First-principles data

Q: What does optPBE-vdW give for ZnCu₂GeTe₄ (I4̄) (-1.5% biaxial strain in the (001) plane) (remark: without LO-TO splitting)?
A: The highest-frequency Γ mode without LO–TO splitting is 203 cm^-1.

Q: What does PET-OMAD-S+D3(BJ) (machine-learned potential) give for SrMgPCl (P3m1) (remark: without LO-TO splitting)?
A: The highest-frequency Γ mode without LO–TO splitting is 325 cm^-1.

Task: estimate the AM05 result for NbNaK₂Se₄ (I4̄2m) (remark: without LO-TO splitting).
Answer: highest-frequency Γ mode without LO–TO splitting 305 cm^-1

Task: estimate the rVV10 result for PH₂F₃ (Cmcm) (at 1 GPa) (remark: without LO-TO splitting).
Answer: highest-frequency Γ mode without LO–TO splitting 2589 cm^-1

Task: estimate the DFT-HSE06 result for Co3Si (Pm-3m) (-0.75% biaxial strain in the (111) plane) (remark: without LO-TO splitting).
Answer: highest-frequency Γ mode without LO–TO splitting 324 cm^-1

Task: estimate the HSE03 result for MgAgAlTe3 (Cm) (remark: without LO-TO splitting).
Answer: highest-frequency Γ mode without LO–TO splitting 333 cm^-1

Task: estimate the DFT-r2SCAN result for Ru₂SrS₄O₂ (C2) (-2% biaxial strain in the (001) plane) (remark: without LO-TO splitting).
Answer: highest-frequency Γ mode without LO–TO splitting 586 cm^-1

Q: What does DFT (LDA) give for ordered NaMg₀.₅Hg₀.₅F₃ (R3) (remark: without LO-TO splitting)?
A: The highest-frequency Γ mode without LO–TO splitting is 469 cm^-1.

Task: estimate the DFT-PBEsol result for CuAg₄Si (P4/mmm) (remark: without LO-TO splitting).
Answer: highest-frequency Γ mode without LO–TO splitting 268 cm^-1

Task: estimate the DFT-PBEsol result for ordered In₁.₅Al₀.₅Te₃ (R3) (remark: without LO-TO splitting).
Answer: highest-frequency Γ mode without LO–TO splitting 233 cm^-1

Task: estimate the DFT-r2SCAN result for BaCu4As2 (Cmmm) (remark: without LO-TO splitting).
Answer: highest-frequency Γ mode without LO–TO splitting 248 cm^-1

Task: estimate the PET-OMat-S (machine-learned potential) result for Ag₃Ni₂Zr (P6/mmm) (remark: without LO-TO splitting).
Answer: highest-frequency Γ mode without LO–TO splitting 314 cm^-1

Task: estimate the DFT-PBEsol result for Pd₂PtSi₄ (R3̄m) (at 3 GPa) (remark: without LO-TO splitting).
Answer: highest-frequency Γ mode without LO–TO splitting 350 cm^-1

Q: What does DFT-PBEsol give for Zn₆MgSe₆Te (R3m) (remark: without LO-TO splitting)?
A: The highest-frequency Γ mode without LO–TO splitting is 342 cm^-1.

Q: What does PET-OMat-S (machine-learned potential) give for ordered Sc₀.₄In₀.₄Ga₀.₂N (C2/m) (remark: without LO-TO splitting)?
A: The highest-frequency Γ mode without LO–TO splitting is 575 cm^-1.

Q: What does DFT-PBEsol give for GaPtTa (P6₃/mmc) (remark: without LO-TO splitting)?
A: The highest-frequency Γ mode without LO–TO splitting is 237 cm^-1.

Q: What does DFT-PBEsol give for SrCP2 (R-3m) (remark: without LO-TO splitting)?
A: The highest-frequency Γ mode without LO–TO splitting is 1278 cm^-1.

Task: estimate the PET-OMat-S (machine-learned potential) result for AgMgRbTe₂ (I4̄m2) (remark: without LO-TO splitting).
Answer: highest-frequency Γ mode without LO–TO splitting 242 cm^-1

Q: What does PET-OMat-S (machine-learned potential) give for ordered Rb₀.₇₅K₀.₂₅I (Cmmm) (remark: without LO-TO splitting)?
A: The highest-frequency Γ mode without LO–TO splitting is 94 cm^-1.

Task: estimate the PET-OMAD-S (machine-learned potential) result for AuPdCuMg (Pmmm) (remark: without LO-TO splitting).
Answer: highest-frequency Γ mode without LO–TO splitting 282 cm^-1

Task: estimate the DFT-PBEsol result for Al5P3Sb2 (R3m) (remark: without LO-TO splitting).
Answer: highest-frequency Γ mode without LO–TO splitting 441 cm^-1

Q: What does DFT-r2SCAN give for NaCaLuH6 (P-6) (at 2.5 GPa) (remark: without LO-TO splitting)?
A: The highest-frequency Γ mode without LO–TO splitting is 1302 cm^-1.

Task: estimate the DFT-PBEsol result for Li₉NTe₃ (Pm3̄m) (remark: without LO-TO splitting).
Answer: highest-frequency Γ mode without LO–TO splitting 500 cm^-1

Q: What does optB88-vdW give for CuPdPtHf (I4̄m2) (remark: without LO-TO splitting)?
A: The highest-frequency Γ mode without LO–TO splitting is 178 cm^-1.